Computed values

Calculations on Ca2BiO2(PO4) [Cmc2_1] with r²SCAN yield a formation enthalpy of -2.71 eV/atom. With r²SCAN, we obtain for SrNi10P6 (100) [Pnma] (slab: large) an energy of hydrogen adsorption with the regularized-restored SCAN (r²SCAN) functional of -0.308 eV. With PBEsol, we obtain for the (041) surface of YNiAl2 [Cmcm] (no spin) a vacuum work function of 3.77 eV. With r2SCAN+U, we obtain for Y2MnFeO6 (211) [P2_1/c] (on: cation) a ΔE_ads(NH3) at a metal/metalloid cation site of -1.23 eV. With r²SCAN, we obtain for the (101) surface of BaPtGe3 [I4mm] a surface energy γ of 0.86 J/m². Calculations on Sm3Au3Sb4 (211) [I-43d] with r²SCAN yield a surface energy γ of 0.96 J/m². Calculations on BiGeTe3 [R-3] with r²SCAN yield a mass density of 6.17 g/cm³, an energy above the convex hull of competing phases of -38 meV per atom and a cohesive energy (E_coh) of 2.80 eV/atom. With r²SCAN, we obtain for Y6C2N [C2/m] a bulk modulus B of 69 GPa. With B3LYP, we obtain for Ba7ScW8O32 [P1] a formation enthalpy of -2.86 eV/atom. With HSE06, we obtain for Bi4B6O15 [C2/c] a calculated Eg (direct) of 4.68 eV and a calculated band gap in the presence of spin-orbit coupling of 4.03 eV. Calculations on the B interstitial (B_i) in Sn2GeSi [I-42d] with r²SCAN (remark: may include the filling of a band) yield a binding energy of a single interstitial B atom of -3.38 eV. With r²SCAN, we obtain for Sc3Bi2Te [P-3m1] a mass density of 7.08 g/cm³, an energy above the convex hull of competing phases of 29 meV per atom, a cohesive energy (E_coh) of 4.15 eV/atom and a density of states at the Fermi level of 0.40 per eV per atom.